Compound & Space group & Functional & Result \\
\hline
Cs$_2$KAuF$_6$ & P4/m & r²SCAN & volume 20.4 Å³ per atom \\
Be$_2$GaC & P-3m1 & r²SCAN & volume 10.1 Å³ per atom \\
Rb$_3$LaF$_6$ & P2$_1$/c & HSE06 & computed band gap 8.10 eV \\
Li$_3$Ru$_6$Zn$_2$P$_6$ & I4/mmm & r²SCAN & energy of formation -0.64 eV per atom \\